First-principles data

Task: estimate the r2SCAN+rVV10 result for an unsupported 8-cation-layer (011) slab cleaved from ferroelectric o-Hf0.5Zr0.5O2 (Pca21) (polar axis c, Hf and Zr in alternate planes, with 5 H2O taken up on each face per 37 Å² cell) (remark: not checked against measurements; rough).
Answer: ΔE(S→T) 4.6 eV

Task: estimate the r2SCAN+rVV10 result for a t-HfO2 (110) slab in vacuum (P42/nmc, 8 cation layers) (indexed on a 3.6 × 3.6 × 5.2 Å cell, with 2 H2O taken up on each face per 26 Å² cell) (remark: not checked against measurements; only metastable; rough).
Answer: ΔE(S→T) 5.7 eV

Q: What does r2SCAN+rVV10 give for the 6-cation-layer free-standing (10-10) slab of hexagonal wurtzite ZnO (P63mc) (2×1 cell, with 2 × (O replaced by NH) on each face per 34 Å² cell) (remark: not checked against measurements; unsure, as the film's gap is nearly or fully closed in r2SCAN+rVV10; rough)?
A: The ΔE(S→T) is 1.8 eV.

Task: estimate the r2SCAN+rVV10 result for an unsupported 8-cation-layer (011) slab cleaved from ferroelectric o-ZrO2 (Pca21) (polar axis c, with 3 × (O added as a peroxide) on each face per 38 Å² cell) (remark: not checked against measurements; rough).
Answer: ΔE(S→T) 3.9 eV